DFT results

At the harmonic transition-state theory on rev-vdW-DF2 level, the reaction Rh(Cp)* + O* → Rh(cyclo[CCHCHCHCH])* + OH* on Rh(100) (remark: this method missed its lab check on barriers; an adsorbate's ring lies on the surface, and has nearly left its metal) shows a log10 of the backward rate constant in s⁻¹ (300 °C, per site at unit coverages) of 0.1.
According to PBEsol ΔSCF on r2SCAN+rVV10 geometries, an In atom (in C2H6In; bonded to 2 C, and to 2 N of the surface) of the adsorbed product of the step N-H* + InMe3 → N-InMe2* + CH4 on NH/TiN(111) (1 ML, bulk-continuation N sites) (θ = 1.08 nm⁻²) (remark: not checked against measurements; an idealized termination; the product may have lower forms; the hole is probably overscreened in this small cell) has a core-level In 3d5/2 binding-energy shift (relative to In bonded to 3 C in gaseous InMe3, after adding the adsorbate-free surface's work function) of -3.35 eV.
At the GGA-PBEsol level, the band of the O-H stretch of hydrogen-bonded OH bonded to Si (the lower in wavenumber of 2 such; one mode per cell) at the reacting site before the step In-O-H* + HfCl4 → In-O-HfCl3* + HCl (earlier: InMe3 binds at O-H and loses Me as CH4, then H2O replaces the grafted group's Me with OH, releasing CH4 (twice)) on low-cristobalite SiO2(101) (single-silanol coverage: 4.9 nm⁻²) (cell area 1.6 nm²) (remark: not checked against measurements; rough, from few k-points) shows an infrared intensity (per cell, summed over both in-plane directions) of 2400 km/mol.
At the r2SCAN+rVV10 on r2SCAN geometries level, an additional gold atom in the amorphous HfO2 matrix (charge +1, Fermi level at the gap centre, ⟨lowest-energy site⟩ averaged over the simulation cells) (remark: not checked against measurements; a learned potential made the glass) shows a solution energy (against bulk Au) of 1.85 eV and a solution energy (against a free Au atom) of -1.97 eV.
At the HSE level, interstitial O in amorphous Ga-Zn oxide (Ga:Zn = 5:1) (at a site where it rests at charge 0 as a peroxide ion, with O bonded to Ga at 2.00 Å, Zn at 2.32 Å, and O bonded to Ga at 1.89 Å, Ga at 1.93 Å) (remark: a learned potential made the glass; not checked against measurements, and a related check on crystals missed; a single hole may be bound too weakly; one site in one model) shows an effective correlation energy U of -0.47 eV.
At the RPBE on r2SCAN geometries level, Cd migration by the interstitial mechanism in Nb2N (P-31m) (remark: not checked against measurements) shows a migration barrier (within the (001) plane) of 1.48 eV, a upper bound on the migration barrier (in all three dimensions) of 2.83 eV and a solution energy at the highest saddle (against bulk Cd) of 8.84 eV.
According to RPBE//rev-vdW-DF2, AlBr2 adsorbate on D0₂₃-type ZrAl3(110), Al termination (remark: the same calculation in rev-vdW-DF2 missed its lab check) has a formation energy (against Al(s), HBr(g) and H2(g)) of -2.95 eV.
At the ωB97M-V//ωB97X-D3(BJ) level, the gas-phase dissociation YCp2(SH)⁺ → YCp2 + SH⁺ (remark: not checked against measurements) shows a dissociation energy at 0 K of 6.73 eV.
At the r²SCAN level, Ag migration by the vacancy mechanism in Ni2Al3 (P-3m1) (on Al's site, paired with a vacancy of Al) (remark: not checked against measurements; an upper bound; activation energies built on it missed their lab check) shows a migration barrier (within the (001) plane) of 0.99 eV, a upper bound on the migration barrier (in all three dimensions) of 1.68 eV and a top of the highest hop in which the guest moves (above the lowest guest-vacancy pair) of 0.83 eV.
At the harmonic transition-state theory on rev-vdW-DF2 level, the reaction Ru(EtCp)(dmpd)* → Ru(EtCp)* + dmpd* on Ru(10-15) (dmpd: 2,4-dimethylpentadienyl) (remark: this method missed its lab check on barriers; an adsorbate's ring lies on the surface, and has nearly left its metal) shows a log10 of the backward rate constant in s⁻¹ (300 °C, per site at unit coverages) of -10.1.
According to PBEsol on HSE06 geometries, W substituting for In neighboring an In vacancy in GaInO4Zn (P2/m, #10) (Ga and Zn ordered in rows, charge -1, spin 1/2, on the In site with 6 O at a mean 2.19 Å and the In site with 6 O at a mean 2.19 Å, about C1 symmetry, nucleus: In with 6 O at 2.09 to 2.25 Å, 3.27 Å from the atom with the most spin) (remark: sensitive to the k-mesh) has a quadrupole coupling eQVzz/h of ¹¹⁵In of 164 MHz and a net spin on the atom (in its Voronoi cell) of 0.036 electrons.
At the DD-r2SCAN level, Ru substituting for Zn in OZn (μ_tot(q = +2) = 0 μB, μ_tot(q = +1) = 1 μB, q = +1 in a metastable atomic configuration) (remark: a lower electronic state was found; such values missed their lab check) shows a relaxation energy (charge +2, from the geometry of charge +1) of 1.23 eV, a Huang Rhys factor (charge +2, from the geometry of charge +1) of 27, an effective phonon energy (charge +2, along the +2/+1 configuration coordinate) of 42 meV, a relaxation energy (charge +1, from the geometry of charge +2) of 1.25 eV, a Huang Rhys factor (charge +1, from the geometry of charge +2) of 30 and an effective phonon energy (charge +1, along the +2/+1 configuration coordinate) of 38 meV.